Calculated properties

With r²SCAN+rVV10, we obtain for Al5NiCuRu3 [No. 6] (remark: doubtful: it includes the strain energy of another functional's geometry) an energy of mixing from Ru3Ni2Al5 and Ru3Cu2Al5 in the P2/m structure of -3.006 meV/atom.